Al₇Cu (space group Fm-3m), Ag replacing Cu (Ag_Cu), 12.5% Ag-doped by r2SCAN+SOC (remark: doubtful: the k-mesh, or the interpolation on it, may be too coarse) => average DOS within approximately ±0.4 eV of the Fermi level 0.343 states/eV per atom
SnCu₂Te₃ (space group Cm) by BEEF-vdW => average DOS within approximately ±0.4 eV of the Fermi level 0.216 states/eV per atom
Sc₂S (space group P6₃mc) by DFT-LDA => average DOS within approximately ±0.4 eV of the Fermi level 0.988 states/eV per atom
NiCrP (space group P-62m), neutral P vacancy defect (Vac_P) (3-fold site), 27-atom supercell by r²SCAN => average DOS within approximately ±0.4 eV of the Fermi level 0.528 states/eV per atom, spin polarisation of the electronic states near the Fermi level 25.53 %, total spin moment per cell 29.5 μ_B, largest atomic spin magnetic moment 3.234 μ_B
Ni₃TiSi₈ (space group R-3m), Pd replacing Ni (Pd_Ni) (site 2 of 2), substitution level 1/12 by MS0 => average DOS within approximately ±0.4 eV of the Fermi level 0.364 states/eV per atom
MgMoF6 (space group R-3) by TM (remark: doubtful: the average over energy may be far from the value at the Fermi level itself, and can even change the other way) => average DOS within approximately ±0.4 eV of the Fermi level 0.502 states/eV per atom
Al₂Ti₆P (space group P-62m) by mBEEF => average DOS within approximately ±0.4 eV of the Fermi level 0.849 states/eV per atom
Al₇AgPt₅Ru₂ (space group Cm), Ge replacing Al (Ge_Al) (site 4 of 7), substitution level 1/21 by r2SCAN+SOC (remark: doubtful: the cells may differ in a second way, such as a distortion that only some of them made, so their differences needn't come from the stated change) => average DOS within approximately ±0.4 eV of the Fermi level 0.564 states/eV per atom
D022 Al₃Nb, In replacing Nb (In_Nb), 11.1% In-doped by r²SCAN => average DOS within approximately ±0.4 eV of the Fermi level 0.247 states/eV per atom
AlHf₃N (space group Cmcm), F replacing N (F_N), substitution level 1/6 by r²SCAN => average DOS within approximately ±0.4 eV of the Fermi level 0.476 states/eV per atom
AlPbO₃ (space group Pm-3m) by r²SCAN => average DOS within approximately ±0.4 eV of the Fermi level 0.546 states/eV per atom, G_VRH 66.19 GPa, modulus of elasticity (Hill average) 174.4 GPa, single-crystal elastic constant C11 210.1 GPa, single-crystal elastic constant C12 134.2 GPa, single-crystal elastic constant C44 96.12 GPa
Zr₁₂HfMg₃ (space group P4/mmm), neutral interstitial Hf (Hfᵢ), 32-atom supercell by r²SCAN => average DOS within approximately ±0.4 eV of the Fermi level 1.085 states/eV per atom